Simulation summary

According to HSE06 on r2SCAN geometries, an In atom (bonded to 4 O and 1 H; to 5 O without the defect; 2.11 Å from the defect) at interstitial H (charge -1; as H on metal; nearest metals Zn at 1.8 Å, In at 2.0 Å, In at 2.1 Å, Zn at 2.9 Å and Zn at 2.9 Å) in amorphous oxide of In and Zn in the atomic ratio 1:2 (remark: such values missed their lab check, which had only other elements; a learned potential made the glass; usually not the lowest form at this charge; includes a lasting rearrangement of the glass) has a ¹¹⁵In quadrupolar coupling constant C_Q of -280 MHz.
According to HSE06 on r2SCAN geometries, an In atom (bonded to 6 O at 2.10 to 2.43 Å) in In-Ga-Zn oxide (amorphous, 3:2:1 metal atomic ratio) (defect-free, quenched sample 6) (remark: such values missed their lab check, which had only other elements; a learned potential made the glass; the sign means little, as η is near 1) has a ¹¹⁵In quadrupolar coupling constant C_Q of 237 MHz.
According to LAK on r2SCAN geometries, an In atom (bonded to 5 O; 2.56 Å from the defect) at interstitial H (charge +1; as a hydroxyl; nearest metals Zn at 2.5 Å, Zn at 2.5 Å, In at 2.6 Å, Zn at 2.9 Å and Zn at 2.9 Å) in amorphous oxide of In and Zn in the atomic ratio 1:1 (remark: such values missed their lab check, which had only other elements; a learned potential made the glass; the sign means little, as η is near 1) has a ¹¹⁵In quadrupolar coupling constant C_Q of -235 MHz.
According to r2SCAN meta-GGA, an In atom (neighbours O at 2.17, 2.21, 2.24, 2.25 and 2.26 Å; H at 1.85 Å; nearest metal Ga at 3.20 Å; 1.85 Å from the defect) at an O vacancy with one H 3.7 Å away (charge -1; as H on metal; the missing O was bonded to 4 In; the metals nearest to the vacant site are Ga at 1.7 Å, In at 1.7 Å, In at 1.8 Å, In at 3.2 Å and Zn at 3.6 Å) in In-Ga-Zn oxide (amorphous, 4:1:1 metal atomic ratio) (remark: such values missed their lab check, which had only other elements; a learned potential made the glass; it may ionize in a larger cell; metals trap two of the electrons, and in HSE06 such forms are almost never as stable as charge +1) has a ¹¹⁵In quadrupolar coupling constant C_Q of 168 MHz and a quadrupole asymmetry parameter η of 0.72.
According to HSE06 on r2SCAN geometries, an In atom (with a share of the trapped electrons; neighbours O at 2.13, 2.26, 2.32, 2.33 and 2.60 Å; nearest metal In at 2.93 Å; 2.01 Å from the defect) at an O vacancy with one H 4.2 Å away (charge -1; as H on metal; the missing O was bonded to 2 In, 1 Ga and 1 Zn; the metals nearest to the vacant site are In at 1.6 Å, In at 2.0 Å, Zn at 2.2 Å, Ga at 3.3 Å and Ga at 3.4 Å) in InGaZnO4 with an amorphous structure (remark: such values missed their lab check, which had only other elements; a learned potential made the glass; metals trap two of the electrons, and in HSE06 such forms are almost never as stable as charge +1) has a ¹¹⁵In quadrupolar coupling constant C_Q of -290 MHz and a quadrupole asymmetry parameter η of 0.81.
According to HSE06 on r2SCAN geometries, an In atom (bonded to 6 O; 2.66 Å from the defect) at interstitial H (charge +1; as a hydroxyl; nearest metals In at 2.5 Å, In at 2.6 Å, In at 2.7 Å, Ga at 2.8 Å and Ga at 2.8 Å) in amorphous oxide of In and Ga in the atomic ratio 1:1 (remark: such values missed their lab check, which had only other elements; a learned potential made the glass; includes a lasting rearrangement of the glass) has a ¹¹⁵In quadrupolar coupling constant C_Q of -156 MHz.
According to HSE06 on r2SCAN geometries, an In atom (bonded to 6 O at 2.10 to 2.30 Å) in In-Ga-Zn oxide (amorphous, 2:1:3 metal atomic ratio) (defect-free, quenched sample 5) (remark: such values missed their lab check, which had only other elements; a learned potential made the glass) has a ¹¹⁵In quadrupolar coupling constant C_Q of -189 MHz.
According to LAK on r2SCAN geometries, an In atom (bonded to 6 O; 3.57 Å from the defect) at an O vacancy (charge +2; the missing O was bonded to 2 In and 1 Ga; nearest metals Ga at 1.7 Å, In at 2.1 Å, In at 2.3 Å, In at 3.2 Å and Ga at 3.3 Å) in In-Ga-Zn oxide (amorphous, 3:1:1 metal atomic ratio) (remark: such values missed their lab check, which had only other elements; a learned potential made the glass; the sign means little, as η is near 1) has a ¹¹⁵In quadrupolar coupling constant C_Q of 212 MHz.
At the HSE06 on r2SCAN geometries level, an In atom (bonded to 5 O; 3.75 Å from the defect) at an O vacancy (charge 0; the missing O was bonded to 3 In; nearest metals In at 2.1 Å, In at 2.2 Å, In at 2.8 Å, In at 3.6 Å and In at 3.6 Å) in In-Ga-Zn oxide (amorphous, 10:1:1 metal atomic ratio) (remark: such values missed their lab check, which had only other elements; a learned potential made the glass; it may ionize in a larger cell; includes a lasting rearrangement of the glass) shows a ¹¹⁵In quadrupolar coupling constant C_Q of -179 MHz.
According to HSE06 on r2SCAN geometries, an In atom (bonded to 6 O and 1 H; to 6 O without the defect; 2.15 Å from the defect) at interstitial H (charge -1; as H on metal; nearest metals In at 1.8 Å, In at 2.1 Å, In at 2.3 Å, In at 2.8 Å and In at 3.5 Å) in amorphous oxide of In and Ga in the atomic ratio 3:1 (remark: such values missed their lab check, which had only other elements; a learned potential made the glass; usually not the lowest form at this charge) has a ¹¹⁵In quadrupolar coupling constant C_Q of -335 MHz.
According to r2SCAN meta-GGA, an In atom (bonded to 6 O at 2.13 to 2.27 Å) in amorphous oxide of In and Zn in the atomic ratio 2:1 (defect-free, quenched sample 7) (remark: such values missed their lab check, which had only other elements; a learned potential made the glass) has a ¹¹⁵In quadrupolar coupling constant C_Q of 155 MHz and a quadrupole asymmetry parameter η of 0.82.
At the LAK on r2SCAN geometries level, an In atom (bonded to 6 O; 3.46 Å from the defect) at interstitial H (charge +1; as a hydroxyl; nearest metals Ga at 2.6 Å, In at 2.7 Å, In at 2.8 Å, In at 2.8 Å and Ga at 3.1 Å) in amorphous oxide of In and Ga in the atomic ratio 2:1 (remark: such values missed their lab check, which had only other elements; a learned potential made the glass) shows a ¹¹⁵In quadrupolar coupling constant C_Q of 300 MHz.
According to r2SCAN meta-GGA, an In atom (bonded to 5 O; 2.76 Å from the defect) at an O vacancy holding two H (charge +2; as one H on metal and a hydroxyl; the missing O was bonded to 1 In and 2 Zn; nearest metals Zn at 1.9 Å, Zn at 2.0 Å, In at 2.2 Å, Zn at 2.7 Å and Zn at 3.1 Å) in amorphous In-Ga-Zn oxide (In:Ga:Zn = 5:1:6) (remark: such values missed their lab check, which had only other elements; a learned potential made the glass) has a ¹¹⁵In quadrupolar coupling constant C_Q of -171 MHz and a quadrupole asymmetry parameter η of 0.54.
According to LAK on r2SCAN geometries, an In atom (bonded to 5 O and 1 H; to 6 O without the defect; 1.97 Å from the defect) at an O vacancy holding one H (charge -1; as H on metal; the missing O was bonded to 4 In; nearest metals In at 2.0 Å, In at 2.2 Å, In at 2.3 Å, In at 2.4 Å and Zn at 3.3 Å) in amorphous In-Zn oxide (In:Zn = 5:1) (remark: such values missed their lab check, which had only other elements; a learned potential made the glass; it may ionize in a larger cell; metals trap two of the electrons, and in HSE06 such forms are almost never as stable as charge +1) has a ¹¹⁵In quadrupolar coupling constant C_Q of -106 MHz.
According to r2SCAN meta-GGA, an In atom (bonded to 5 O; 2.69 Å from the defect) at interstitial H (charge -1; as H on metal; nearest metals In at 1.8 Å, In at 2.7 Å, Zn at 2.8 Å, Zn at 2.9 Å and Zn at 3.5 Å) in In-Ga-Zn oxide (amorphous, 2:1:1 metal atomic ratio) (remark: such values missed their lab check, which had only other elements; a learned potential made the glass; usually not the lowest form at this charge) has a ¹¹⁵In quadrupolar coupling constant C_Q of -316 MHz and a quadrupole asymmetry parameter η of 0.29.
At the r2SCAN meta-GGA level, an In atom (bonded to 5 O and 1 H; to 6 O without the defect; 2.08 Å from the defect) at interstitial H (charge -1; as H on metal; nearest metals In at 1.9 Å, In at 2.1 Å, In at 2.9 Å, In at 3.3 Å and In at 3.4 Å) in In2O3 with an amorphous structure (remark: such values missed their lab check, which had only other elements; a learned potential made the glass; usually not the lowest form at this charge) shows a ¹¹⁵In quadrupolar coupling constant C_Q of -277 MHz and a quadrupole asymmetry parameter η of 0.69.
At the HSE06 on r2SCAN geometries level, an In atom (neighbours O at 2.01, 2.07, 2.07, 2.24 and 2.44 Å; nearest metal Ga at 3.05 Å; 2.74 Å from the defect) at interstitial H (charge +1; as a hydroxyl; nearest metals Zn at 2.5 Å, Ga at 2.6 Å, In at 2.6 Å, In at 2.7 Å and In at 2.7 Å) in amorphous In-Ga-Zn oxide (In:Ga:Zn = 2:3:1) (remark: such values missed their lab check, which had only other elements; a learned potential made the glass) shows a ¹¹⁵In quadrupolar coupling constant C_Q of 339 MHz and a quadrupole asymmetry parameter η of 0.51.
According to LAK on r2SCAN geometries, an In atom (bonded to 5 O; 3.50 Å from the defect) at an O vacancy holding two H (charge +2; as one H on metal and a hydroxyl; the missing O was bonded to 2 In and 1 Ga; nearest metals Ga at 1.9 Å, In at 2.3 Å, In at 2.4 Å, In at 3.4 Å and Ga at 3.5 Å) in amorphous In-Ga oxide (In:Ga = 1:2) (remark: such values missed their lab check, which had only other elements; a learned potential made the glass; includes a lasting rearrangement of the glass) has a ¹¹⁵In quadrupolar coupling constant C_Q of 68 MHz.
According to HSE06 on r2SCAN geometries, an In atom (bonded to 5 O; 3.80 Å from the defect) at an O vacancy with one H 3.5 Å away (charge -1; as H on metal; the missing O was bonded to 1 In and 3 Zn; the metals nearest to the vacant site are Zn at 1.5 Å, Zn at 2.0 Å, Zn at 2.1 Å, In at 2.1 Å and In at 3.5 Å) in amorphous In-Zn oxide (In:Zn = 1:3) (remark: such values missed their lab check, which had only other elements; a learned potential made the glass; it may ionize in a larger cell; metals trap two of the electrons, and in HSE06 such forms are almost never as stable as charge +1) has a ¹¹⁵In quadrupolar coupling constant C_Q of 241 MHz.
According to HSE06 on r2SCAN geometries, an In atom (bonded to 7 O; 3.79 Å from the defect) at an O vacancy holding one H (charge +1; as H on metal; the missing O was bonded to 1 Ga and 3 Zn; nearest metals Zn at 2.0 Å, Zn at 2.2 Å, Ga at 2.3 Å, Zn at 2.7 Å and Zn at 3.3 Å) in In-Ga-Zn oxide (amorphous, 2:1:2 metal atomic ratio) (remark: such values missed their lab check, which had only other elements; a learned potential made the glass) has a ¹¹⁵In quadrupolar coupling constant C_Q of -92 MHz.
According to LAK on r2SCAN geometries, an In atom (bonded to 5 O; 3.31 Å from the defect) at interstitial H (charge +1; as a hydroxyl; nearest metals Ga at 2.4 Å, Ga at 2.8 Å, Ga at 2.8 Å, Zn at 2.8 Å and Ga at 2.9 Å) in In-Ga-Zn oxide (amorphous, 1:2:1 metal atomic ratio) (remark: such values missed their lab check, which had only other elements; a learned potential made the glass; includes a lasting rearrangement of the glass) has a ¹¹⁵In quadrupolar coupling constant C_Q of -106 MHz.
According to HSE06 on r2SCAN geometries, an In atom (with a share of the trapped electrons; neighbours O at 2.09, 2.11, 2.25 and 2.33 Å; nearest metal Ga at 2.63 Å; 2.56 Å from the defect) at interstitial H (charge -1; as a hydroxyl; nearest metals Ga at 2.4 Å, In at 2.6 Å, Ga at 2.6 Å, Ga at 2.9 Å and In at 3.2 Å) in amorphous In-Ga oxide (In:Ga = 1:5) (remark: such values missed their lab check, which had only other elements; a learned potential made the glass; metals trap two of the electrons, and in HSE06 such forms are almost never as stable as charge +1; includes a lasting rearrangement of the glass) has a ¹¹⁵In quadrupolar coupling constant C_Q of 461 MHz and a quadrupole asymmetry parameter η of 0.17.